First-principles data

BiK3O3 [I-43m] by r2SCAN => high-frequency dielectric constant ε∞ 2.99, ionic contribution to the dielectric constant 3.67, real part of the refractive index 1.73, optical birefringence 0.000, sub-bandgap reflectance 0.071, electronic dipole polarizability 14.5 Å³ per formula unit
BeSeO3·H2O [P212121] by r2SCAN => high-frequency dielectric constant ε∞ 2.80, ionic contribution to the dielectric constant 2.73, real part of the refractive index 1.67, optical birefringence 0.091, sub-bandgap reflectance 0.063, electronic dipole polarizability 7.35 Å³ per formula unit
SmRb3P2S8 [P21] by HSE06 => high-frequency dielectric constant ε∞ 3.88, real part of the refractive index 1.97, optical birefringence 0.124, sub-bandgap reflectance 0.106, electronic dipole polarizability 43.2 Å³ per formula unit
Al3Te3I [Pnma] by r2SCAN and r2SCAN+rVV10 => high-frequency dielectric constant ε∞ 6.06, ionic contribution to the dielectric constant 1.48, real part of the refractive index 2.46, optical birefringence 0.247, sub-bandgap reflectance 0.178, electronic dipole polarizability 34.6 Å³ per formula unit
barium hexafluorohafnate [Cmme] by r2SCAN (remark: has imaginary modes) => high-frequency dielectric constant ε∞ 2.41, ionic contribution to the dielectric constant 7.57, real part of the refractive index 1.55, optical birefringence 0.018, sub-bandgap reflectance 0.047, electronic dipole polarizability 9.06 Å³ per formula unit
Ba3Gd4O9 [R3] by r2SCAN and HSE06 => high-frequency dielectric constant ε∞ 3.76, real part of the refractive index 1.94, optical birefringence 0.016, sub-bandgap reflectance 0.102, electronic dipole polarizability 32.4 Å³ per formula unit, largest ωLO among the polar modes 644 1/cm
VNbO5 [P4/nmm] by HSE06 => high-frequency dielectric constant ε∞ 4.61, real part of the refractive index 2.15, optical birefringence 0.257, sub-bandgap reflectance 0.133, electronic dipole polarizability 12.2 Å³ per formula unit
RhZnY2O6 [P21/c] by HSE06 => high-frequency dielectric constant ε∞ 5.55, real part of the refractive index 2.36, optical birefringence 0.113, sub-bandgap reflectance 0.163, electronic dipole polarizability 16.4 Å³ per formula unit
molybdenum difluoride dioxide [Cmcm] by r2SCAN and r2SCAN+rVV10 => high-frequency dielectric constant ε∞ 3.55, ionic contribution to the dielectric constant 2.75, real part of the refractive index 1.88, optical birefringence 0.350, sub-bandgap reflectance 0.094, electronic dipole polarizability 6.93 Å³ per formula unit
NH4CsF2 [Pnma] by r2SCAN => high-frequency dielectric constant ε∞ 2.13, ionic contribution to the dielectric constant 5.49, real part of the refractive index 1.46, optical birefringence 0.020, sub-bandgap reflectance 0.035, electronic dipole polarizability 6.63 Å³ per formula unit
UB4O8 [C2/c] by r2SCAN+U and HSE06 => high-frequency dielectric constant ε∞ 3.64, ionic contribution to the dielectric constant 8.78, real part of the refractive index 1.91, optical birefringence 0.071, sub-bandgap reflectance 0.097, electronic dipole polarizability 12.4 Å³ per formula unit
tellurium tetrafluoride [P212121] by HSE06 => high-frequency dielectric constant ε∞ 2.62, real part of the refractive index 1.62, optical birefringence 0.115, sub-bandgap reflectance 0.056, electronic dipole polarizability 5.92 Å³ per formula unit
calcium acid pyrophosphate [C2/c] by HSE06 => high-frequency dielectric constant ε∞ 2.35, real part of the refractive index 1.53, optical birefringence 0.079, sub-bandgap reflectance 0.044, electronic dipole polarizability 10.6 Å³ per formula unit [lab value: CaH2P2O7 (phase not stated): refractive index 1.578 (at 589 nm, in the basal plane)]
NbTaLi2O6 [R3] by HSE06 => high-frequency dielectric constant ε∞ 4.48, real part of the refractive index 2.12, optical birefringence 0.025, sub-bandgap reflectance 0.128, electronic dipole polarizability 13.5 Å³ per formula unit
Al4GaCuSe8 [P-42m] by HSE06 => high-frequency dielectric constant ε∞ 5.95, real part of the refractive index 2.44, optical birefringence 0.041, sub-bandgap reflectance 0.175, electronic dipole polarizability 49.6 Å³ per formula unit
AgSrAs [P63/mmc] by HSE06 => high-frequency dielectric constant ε∞ 12.1, real part of the refractive index 3.48, optical birefringence 0.843, sub-bandgap reflectance 0.306, electronic dipole polarizability 14.0 Å³ per formula unit
La2AgInS5 [Cmc21] by r2SCAN => high-frequency dielectric constant ε∞ 7.53, ionic contribution to the dielectric constant 14.8, real part of the refractive index 2.74, optical birefringence 0.048, sub-bandgap reflectance 0.217, electronic dipole polarizability 33.4 Å³ per formula unit
VZrSi2O7 [C2] by HSE06 => high-frequency dielectric constant ε∞ 3.31, real part of the refractive index 1.82, optical birefringence 0.065, sub-bandgap reflectance 0.084, electronic dipole polarizability 13.4 Å³ per formula unit
weberite-type TaY3O7 [C2221] by r2SCAN => high-frequency dielectric constant ε∞ 4.19, ionic contribution to the dielectric constant 18.5, real part of the refractive index 2.05, optical birefringence 0.036, sub-bandgap reflectance 0.118, electronic dipole polarizability 18.0 Å³ per formula unit
LaYV2O8 [I-4m2] by HSE06 => high-frequency dielectric constant ε∞ 3.75, real part of the refractive index 1.94, optical birefringence 0.185, sub-bandgap reflectance 0.102, electronic dipole polarizability 19.5 Å³ per formula unit
U3MnK2O11 [R-3c] by r2SCAN+U and HSE06 => high-frequency dielectric constant ε∞ 4.28, ionic contribution to the dielectric constant 15.7, real part of the refractive index 2.07, optical birefringence 0.160, sub-bandgap reflectance 0.121, electronic dipole polarizability 31.1 Å³ per formula unit
GaScBa2Te5 [Cmc21] by r2SCAN and r2SCAN+rVV10 => high-frequency dielectric constant ε∞ 8.01, ionic contribution to the dielectric constant 7.12, real part of the refractive index 2.83, optical birefringence 0.233, sub-bandgap reflectance 0.228, electronic dipole polarizability 51.5 Å³ per formula unit
Ga2AuAgO4 [P-6m2] by HSE06 => high-frequency dielectric constant ε∞ 5.89, real part of the refractive index 2.43, optical birefringence 0.280, sub-bandgap reflectance 0.173, electronic dipole polarizability 14.2 Å³ per formula unit
YSeF [P21/m] by r2SCAN => high-frequency dielectric constant ε∞ 4.85, ionic contribution to the dielectric constant 8.43, real part of the refractive index 2.20, optical birefringence 0.120, sub-bandgap reflectance 0.141, electronic dipole polarizability 8.62 Å³ per formula unit
LiH2C5O4 [P-1] by HSE06 => high-frequency dielectric constant ε∞ 2.60, real part of the refractive index 1.61, optical birefringence 0.332, sub-bandgap reflectance 0.055, electronic dipole polarizability 10.5 Å³ per formula unit
BaZr3O4F6 [Fm-3m] by r2SCAN => high-frequency dielectric constant ε∞ 3.54, ionic contribution to the dielectric constant 12.2, real part of the refractive index 1.88, optical birefringence 0.000, sub-bandgap reflectance 0.094, electronic dipole polarizability 18.4 Å³ per formula unit
ferrous pyrophosphate [P-1] by PBEsol+U => high-frequency dielectric constant ε∞ 3.35, ionic contribution to the dielectric constant 7.57, real part of the refractive index 1.83, optical birefringence 0.044, sub-bandgap reflectance 0.086, electronic dipole polarizability 12.9 Å³ per formula unit
GaSr2BaO4F [I4/mcm] by r2SCAN => high-frequency dielectric constant ε∞ 3.44, ionic contribution to the dielectric constant 10.8, real part of the refractive index 1.85, optical birefringence 0.001, sub-bandgap reflectance 0.089, electronic dipole polarizability 14.6 Å³ per formula unit
NaKGeF6 [Pnma] by HSE06 => high-frequency dielectric constant ε∞ 1.86, real part of the refractive index 1.36, optical birefringence 0.009, sub-bandgap reflectance 0.024, electronic dipole polarizability 6.80 Å³ per formula unit
tin sesquisulfide [P21/m] by r2SCAN and r2SCAN+rVV10 => high-frequency dielectric constant ε∞ 10.2, ionic contribution to the dielectric constant 18.8, real part of the refractive index 3.19, optical birefringence 0.345, sub-bandgap reflectance 0.273, electronic dipole polarizability 21.8 Å³ per formula unit
WNiCaSrO6 [Pc] by HSE06 => high-frequency dielectric constant ε∞ 4.37, real part of the refractive index 2.09, optical birefringence 0.012, sub-bandgap reflectance 0.124, electronic dipole polarizability 15.1 Å³ per formula unit
TaLi4N3 [Ibca] by HSE06 => high-frequency dielectric constant ε∞ 4.65, real part of the refractive index 2.16, optical birefringence 0.088, sub-bandgap reflectance 0.134, electronic dipole polarizability 10.9 Å³ per formula unit